MoReS4 (Cm) by PBE+D3(BJ) => cell volume per atom 17.1 Å³/atom
ordered Zn0.25Hg0.75S0.5Te0.5 (P3m1, trigonal) by GGA-PBEsol => cell volume per atom 28.2 Å³/atom
ordered Si0.125Ge0.875 (P-43m, cubic) by GGA-PBEsol => cell volume per atom 22.6 Å³/atom
ordered TiSn0.5Si1.5O6 (P1, triclinic) by GGA-PBEsol => cell volume per atom 15.5 Å³/atom